With Boltzmann equation in r²SCAN+rVV10, we obtain for Bi2MnTe4 (R-3m) a share of the lattice thermal conductivity that is tunnelling between modes at 300 K by the Boltzmann equation in r2SCAN of 10.03 % and a mean width of the phonons, as a share of their frequency, in r2SCAN with dispersion forces at 300 K of 2.9 %.
With r²SCAN with the coupling to phonons, we obtain for Pd3S (Cmcm) a Sommerfeld coefficient γ in r2SCAN, with any correction for spin-orbit coupling of 2.52 mJ/(mol K²).
With r²SCAN with the gap of HSE06, with independent particles, we obtain for Lu2Sc2Hf3O12 (P-1) a highest principal long-wave refractive index of 2.02 and an energy of the single oscillator that stands for its dispersion of 10.6 eV.
Calculations on In2TeSe4 (I4/m) with r²SCAN+rVV10 yield a lattice thermal conductivity along a at 300 K by the Boltzmann equation in r2SCAN of 2.93 W/(m K), a lattice thermal conductivity along b at 300 K by the Boltzmann equation in r2SCAN of 2.93 W/(m K), a lattice thermal conductivity along c at 300 K by the Boltzmann equation in r2SCAN of 3.94 W/(m K), a free path beyond which half of the heat is carried at 300 K by the Boltzmann equation in r2SCAN of 50.4 nm, a mean lattice thermal conductivity with one isotope of each element at 300 K by the Boltzmann equation in r2SCAN of 3.30 W/(m K) and a share of the heat-carrying phonons' scattering that is by four-phonon collisions at 300 K by the Boltzmann equation in r2SCAN of 11.3 %.
With optB86b-vdW, we obtain for ScTeCl (Pmmn) a calculated least direct gap of 0.56 eV and a calculated band gap with spin-orbit coupling of 0.26 eV.
Calculations on Rh4Pd6CdSi5 (Pm) with DFT (PBEsol) yield an energy of formation of -0.69 eV/atom.
Calculations on a (001) slab of YAg2Zn2V3O12 (I4_1/acd) with DFT (r2SCAN) yield a surface energy of 1.04 J/m2.
With r²SCAN, from the Fermi surface, we obtain for Cu5Te4 (Pmm2) a mean plasma frequency of 4.07 eV.
With r²SCAN+U, we obtain for Rb6Ni5O9(O2) (P-1) a volume of 20.1 Å³/atom.
Calculations on Ir2GeP4S (C2/m) (temperature: 300) with Boltzmann equation in PET-MAD, on a structure that the potential relaxed and DFT didn't yield a mean lattice thermal conductivity at 300 K by the Boltzmann equation in a learned potential of 20.10 W/(m K), a lattice thermal conductivity in its best direction at 300 K by the Boltzmann equation in a learned potential of 21.97 W/(m K), a lattice thermal conductivity in its worst direction at 300 K by the Boltzmann equation in a learned potential of 18.55 W/(m K), a ratio of the best direction's lattice thermal conductivity to the worst's at 300 K by the Boltzmann equation in a learned potential of 1.18, a mean lattice thermal conductivity with one isotope of each element at 300 K by the Boltzmann equation in a learned potential of 20.33 W/(m K) and a mean width of the phonons, as a share of their frequency, at 300 K by the Boltzmann equation in a learned potential of 0.63 %.
With DFT (r2SCAN), we obtain for HoCo3O6 (C2/m) a density of 6.83 g/cm³ and an energy above competing phases of 0 meV/atom.
With r²SCAN+rVV10, we obtain for SnO (P31c) a density of 5.92 g/cm³, an energy above competing phases of 129 meV/atom and a cohesive energy of 4.49 eV/atom. As measured, SnO (P4/nmm) has a cohesive energy of 837.1 kJ/mol (atomisation enthalpy at 298 K). As measured, SnO (cubic or tetragonal) has a density of 6.446 g/cm³.
With Boltzmann equation in PET-MAD, on a structure that the potential relaxed and DFT didn't, we obtain for AuZn2InSb8 (P2_1) (temperature: 300) a mean lattice thermal conductivity at 300 K by the Boltzmann equation in a learned potential of 0.90 W/(m K), a lattice thermal conductivity in its best direction at 300 K by the Boltzmann equation in a learned potential of 1.03 W/(m K), a lattice thermal conductivity in its worst direction at 300 K by the Boltzmann equation in a learned potential of 0.81 W/(m K), a ratio of the best direction's lattice thermal conductivity to the worst's at 300 K by the Boltzmann equation in a learned potential of 1.27, a mean lattice thermal conductivity with one isotope of each element at 300 K by the Boltzmann equation in a learned potential of 0.90 W/(m K) and a mean width of the phonons, as a share of their frequency, at 300 K by the Boltzmann equation in a learned potential of 2.17 %.
Calculations on Mg3N2 (P-3m1) (bands: hse06, direction: fastest, kelvin: 600, field: 100, length: 50) with ensemble Monte Carlo (on r²SCAN's valleys corrected by HSE06) yield a maximum drift velocity of electrons at 600 K of 2.25 10⁷ cm/s, a field at which electrons reach 90% of their maximum velocity at 600 K of 220 kV/cm, a field at the electrons' peak velocity at 600 K of 300 kV/cm, a fall of the electrons' velocity between the field of its maximum and twice that field at 600 K of 35 %, a drift velocity of electrons at 100 kV/cm and 600 K of 1.06 10⁷ cm/s and a mean energy of electrons at 100 kV/cm and 600 K of 0.103 eV.
Calculations on Al2VS4 (R-3m) with r²SCAN+rVV10 yield a net moment of 0.00 μB/atom.
With Meep, on r²SCAN with the gap of HSE06, we obtain for CaY4ReIr2AlH24 (R3m) a wire-grid extinction ratio at 193 nm of 37.1 dB and a wire-grid transmittance at 193 nm of 23 %.